Calculated properties

compound, space group, functional, result
Bi3GaSe6, #141, r2SCAN+rVV10, ΔE_f -0.43 eV per atom
tetragonal lead(II) titanate, -, "r2SCAN+rVV10, averaged at 300 K", average hole effective mass 0.52 mₑ
silicon monoselenide (SiSe), #63, vdW-DF-cx, ΔE_f -0.25 eV per atom
hydrogen fluoride (HF), #36, r2SCAN, total (electronic + ionic) dielectric constant 3.3
Ta2WOs, #225, PBEsol, electron-phonon resistivity at 300 K along the direction of highest conductivity 8.33 uOhm cm; ρ_max/ρ_min over crystal directions 1.00; electron-phonon resistivity at 77 K in the Ziman approximation 1.19 uOhm cm; temperature coefficient of the phonon-limited resistivity at 300 K 0.37 % per K; electron mean free time in the Drude model at 300 K 35.8 fs; DFT-PBEsol intraband plasma frequency 4.05 eV
SrBiO2I, #63, HSE06, ΔE_f -1.87 eV per atom
Ba15Be4O12Te7, #164, HSE06, calculated E_gap 2.51 eV
Lu2Y3In3, #193, "r2SCAN, from the Fermi surface", directionally averaged Drude plasma energy 1.50 eV